Computed values

MgNi2In2 (Pmmn)
functional: r²SCAN
remark: metallic, and in good metals electrons carry most of the heat
bulk over shear modulus: 2.21
longitudinal sound speed: 4.60 km/s
transverse sound speed: 2.45 km/s
mean sound speed: 2.73 km/s
Debye temperature: 315 K
minimum lattice thermal conductivity: 0.79 W/(m K)

tetragonal Al$_{2}$InPd$_{9}$ (P4/mmm)
functional: r²SCAN
remark: metallic, and in good metals electrons carry most of the heat
bulk over shear modulus: 3.73
longitudinal sound speed: 4.76 km/s
transverse sound speed: 2.12 km/s
mean sound speed: 2.39 km/s
Debye temperature: 289 K
minimum lattice thermal conductivity: 0.82 W/(m K)

monoclinic In$_{3}$O$_{4}$F (Cc)
functional: r²SCAN
bulk over shear modulus: 2.81
longitudinal sound speed: 5.59 km/s
transverse sound speed: 2.75 km/s
mean sound speed: 3.09 km/s
Debye temperature: 387 K
minimum lattice thermal conductivity: 1.1 W/(m K)

orthorhombic CrW$_{2}$Ta$_{3}$ (Cmmm)
functional: r²SCAN
remark: metallic, and in good metals electrons carry most of the heat
bulk over shear modulus: 2.60
longitudinal sound speed: 4.38 km/s
transverse sound speed: 2.21 km/s
mean sound speed: 2.47 km/s
Debye temperature: 291 K
minimum lattice thermal conductivity: 0.76 W/(m K)